Computed values

[r2SCAN+rVV10] AlAg₇ (P-1, No. 2), neutral nitrogen at an interstitial site (Nᵢ), 24-atom cell, Ag-rich: defect formation energy = 1.7 eV
[rMS-RPBEl] A15 AuV₃, rhodium atom occupying a vanadium lattice site (Rh_V), 1 in 24 (remark: doubtful: it includes the strain energy of another functional's geometry): energy of substitution = -0.6 eV